Computed values

r2SCAN+rVV10 run on Y2Ti2Ga2B [C2/m] finished: heat of formation = -0.42 eV atom⁻¹
PET-OMat-S (machine-learned potential) run on Ag2CaGa [R-3m, No. 166] finished: heat of formation = -0.26 eV atom⁻¹
SevenNet-0 (machine-learned potential) run on BaF4H2O2Te [Pmn21, No. 31] finished: heat of formation = -2.16 eV atom⁻¹
optPBE-vdW run on InY8Zn2 [C2/m, No. 12] (remark: doubtful: it includes the strain energy of another functional's geometry) finished: heat of formation = -0.23 eV atom⁻¹